DFT results

crystal  space group  system  theory  remark  result
heavily S-doped GaN (P6₃mc) at a doping level of 9.2×10²⁰ cm⁻³ (2.08% of N replaced)  -  periodic array of neutral dopants, at the undoped r2SCAN lattice, no spin-orbit coupling  TASK on r2SCAN geometries  the same calculation in HSE06 missed its lab check  calculated doped-minus-undoped band gap difference using the host-like band edges 0.009 eV
one Pt atom on free-standing monolayer 1H-WSe2 with two neighbouring Se vacancies in the upper face  -  at the transition state for passing through  r2SCAN+rVV10  the path crosses beside the opening  signed height from the midplane of the layer, positive above -1.90 Å; net atomic charge of Pt from Bader analysis -0.30 e; μ_Pt (Hirshfeld) 0.00 μB; N↑ − N↓ 0 μB; shortest Pt–Se distance d_min 2.31 Å; shortest Pt–W distance d_min 2.44 Å
gas-phase ion-pair formation e⁻ + AlMe2(CH2tBu) → AlMe2⁻ + CH2tBu⁺ (rearranged) + e⁻  -  -  r2SCAN-D4//ωB97X-D3(BJ)  not checked against measurements  Eth (thermochemical, 0 K) 8.83 eV
zinc-blende GaAs  No. 216  substitutional platinum impurity at the gallium site (Pt_Ga), net spin 0 μB at charge -1 and 1 μB at charge -2  HISS  the spin is unsure; a lower electronic state was found; the carrier changes its orbital on the way; such barriers missed their lab check, and real ones can be far lower  classical electron capture barrier at charge -1 from the configuration coordinate diagram 0.09 eV; Marcus electron-capture barrier, q = -1 0.03 eV